{"formula": "CuPt-ordered In0.5Ga0.5Sb", "xc": "r2SCAN+rVV10", "5s-projected electron count per In site in the occupied bands": 1.1, "occupied In 5s band centre relative to E_F [eV]": -6.15, "5p-projected electron count per In site in the occupied bands": 1.9, "4s-projected electron count per Ga site in the occupied bands": 1.2, "occupied Ga 4s band centre relative to E_F [eV]": -6.96, "4p-projected electron count per Ga site in the occupied bands": 2.0}
{"formula": "AgBi3S5", "sg": "C2/m", "xc": "DFT (r2SCAN)", "pressure coefficient of the band gap dE_g/dP [meV/GPa]": -28.0, "calculated dE_g/d ln V [eV]": 1.16, "calculated direct-gap volume deformation potential a_V [eV]": 1.08, "bulk modulus [GPa]": 41.5}
{"formula": "NaAmS2", "sg": "R-3m", "xc": "DFT (r2SCAN)", "modulus of the Am atomic spin moment with SO coupling [Bohr magnetons]": 5.67, "total spin moment (SOC included) [μB per formula unit]": 5.84}
{"formula": "Fe4GaY", "sg": "F-43m", "xc": "DFT (r2SCAN)", "electric field gradient V_zz at Y [×10²¹ V/m²]": 0.00, "electric field gradient V_zz at Fe [×10²¹ V/m²]": -8.51, "η_Q(Fe)": 0.00, "electric field gradient V_zz at Ga [×10²¹ V/m²]": 0.00}
{"formula": "K2LiTl3I6", "sg": "C2/m", "xc": "r2SCAN+rVV10", "3p-projected electron count per K site in the occupied bands": 6.0, "mean energy of the filled potassium 3p states measured from the valence band edge [eV]": -13.03, "6s-projected electron count per Tl site in the occupied bands": 2.0, "mean energy of the filled thallium 6s states measured from the valence band edge [eV]": -4.03, "6p-projected electron count per Tl site in the occupied bands": 0.9, "5p-projected electron count per I site in the occupied bands": 5.5}
{"formula": "In2IrSc8", "sg": "Immm", "xc": "DFT (r2SCAN)", "remark": "metallic, and in good metals electrons carry most of the heat", "ratio of bulk to shear moduli (K/G)": 1.80, "compressional wave velocity [km s⁻¹]": 4.91, "v_t [km s⁻¹]": 2.77, "mean sound velocity v_m [km s⁻¹]": 3.08, "T_Debye [K]": 325, "κ_ph,min [W/(m·K)]": 0.73}
{"formula": "O5Pu2", "sg": "C2/c", "xc": "DFT (r2SCAN)", "c-axis electron effective mass [mₑ]": 2.2, "electron effective mass perpendicular to the bc plane [mₑ]": 14, "electron m* (∥ b) [mₑ]": 25}
{"formula": "AsS6Y3", "sg": "Cmc21", "xc": "DFT (r2SCAN)", "minimum As–S interatomic distance [Å]": 2.27, "minimum Y–S interatomic distance [Å]": 2.70}
{"formula": "C5H11Cl3GaN", "sg": "P-1", "xc": "r2SCAN+rVV10", "stiffness matrix element C11 [GPa]": 13.7, "stiffness matrix element C12 [GPa]": 5.1, "stiffness matrix element C13 [GPa]": 10.2, "stiffness matrix element C22 [GPa]": 20.6, "stiffness matrix element C23 [GPa]": 4.1, "stiffness matrix element C33 [GPa]": 17.4}
{"formula": "LaLiS3Sr", "sg": "Pnma", "xc": "DFT (r2SCAN)", "atomic volume [Å3/atom]": 23}
{"formula": "Cu2P8Se3Br2", "sg": "Pbcm", "xc": "r2SCAN+rVV10 shifted to the HSE06 gap", "refractive index n_a at 589 nm": 2.82, "b-axis refractive index at 589 nm": 2.74, "refractive index n_c at 589 nm": 2.91}
{"formula": "Nb3Zn8Zr", "sg": "P3m1", "xc": "DFT (r2SCAN)", "plasma energy ħω_p [eV]": 1.75, "RMS Fermi velocity [×10⁵ m/s]": 1.90, "figure of merit ρ_0λ [×10⁻¹⁶ Ω m²]": 36.0, "smallest principal plasma frequency [eV]": 1.28, "maximum plasma energy ħω_p [eV]": 1.94, "ρ × λ (best axis) [×10⁻¹⁶ Ω m²]": 30.4}
{"formula": "CaCuMg", "sg": "P21/c", "xc": "DFT (r2SCAN)", "plasma energy ħω_p [eV]": 3.98, "RMS Fermi velocity [×10⁵ m/s]": 5.24, "figure of merit ρ_0λ [×10⁻¹⁶ Ω m²]": 17.6, "smallest principal plasma frequency [eV]": 3.58, "maximum plasma energy ħω_p [eV]": 4.56, "ρ × λ (best axis) [×10⁻¹⁶ Ω m²]": 14.3}
{"formula": "InMnS3Sc", "sg": "Cmcm", "xc": "DFT (r2SCAN)", "minimum Mn–S interatomic distance [Å]": 2.33, "minimum Sc–S interatomic distance [Å]": 2.59, "minimum In–S interatomic distance [Å]": 3.05}
{"formula": "SbSI", "sg": "Pnma", "xc": "r2SCAN+rVV10", "electric field gradient V_zz at Sb [×10²¹ V/m²]": -17.0, "η_Q(Sb)": 0.16, "magnitude of C_Q(Sb) [MHz]": 223, "maximum antimony nuclear quadrupole resonance (NQR) frequency [MHz]": 66.4, "electric field gradient V_zz at S [×10²¹ V/m²]": -5.73, "η_Q(S)": 0.86}
{"formula": "Cl8K4Tl3", "sg": "C2/m", "xc": "r2SCAN+rVV10", "3p-projected electron count per K site in the occupied bands": 6.0, "occupied K 3p band centre relative to E_F [eV]": -11.89, "6s-projected electron count per Tl site in the occupied bands": 1.8, "occupied Tl 6s band centre relative to E_F [eV]": -3.48, "6p-projected electron count per Tl site in the occupied bands": 0.9, "3p-projected electron count per Cl site in the occupied bands": 5.6}
{"formula": "BiBr11", "sg": "P-1", "xc": "r2SCAN+rVV10", "electric field gradient V_zz at Bi [×10²¹ V/m²]": 34.4, "η_Q(Bi)": 0.77, "magnitude of C_Q(Bi) [MHz]": 351, "maximum bismuth nuclear quadrupole resonance (NQR) frequency [MHz]": 55.5}
{"formula": "CrIn3S6", "sg": "R3", "xc": "DFT (r2SCAN)", "minimum Cr–S interatomic distance [Å]": 2.43, "minimum In–S interatomic distance [Å]": 2.55}
{"formula": "Ca2CoNiO12Si4", "sg": "C2", "xc": "r2SCAN+U", "shear modulus of elasticity [GPa]": 66.5, "Young's modulus [GPa]": 169, "Poisson ratio (ν)": 0.27, "crystallographic density D_x [g/cm^3]": 3.78, "bulk modulus [GPa]": 117, "universal anisotropy index A^U": 0.42}
{"formula": "SrRhPtGa2", "sg": "I-4m2", "xc": "DFT (r2SCAN)", "interband ε_2 at 3 eV": 8.0, "interband ε_2 at 5 eV": 4.6}
{"formula": "Fe3Al", "sg": "R-3m", "xc": "DFT (r2SCAN)", "average Bader charge of Fe [e]": -0.30, "average Bader charge of Al [e]": 0.91}
{"formula": "Cs3CaCd2Br9", "sg": "P-3m1", "xc": "r2SCAN+rVV10", "5p-projected electron count per Cs site in the occupied bands": 6.0, "mean energy of the filled cesium 5p states measured from the valence band edge [eV]": -6.49, "4d-projected electron count per Cd site in the occupied bands": 10, "mean energy of the filled cadmium 4d states measured from the valence band edge [eV]": -7.15, "4p-projected electron count per Br site in the occupied bands": 5.7, "mean energy of the filled bromine 4p states measured from the valence band edge [eV]": -1.11}
{"formula": "NNp2OP", "sg": "P3m1", "xc": "hybrid DFT (HSE06)", "calculated bandgap energy [eV]": 1.3}
{"formula": "Ag4Br7Rb", "sg": "Immm", "xc": "r2SCAN+rVV10", "electric field gradient V_zz at Rb [×10²¹ V/m²]": -0.82, "η_Q(Rb)": 0.24, "magnitude of C_Q(Rb) [MHz]": 2.63, "maximum rubidium nuclear quadrupole resonance (NQR) frequency [MHz]": 1.33}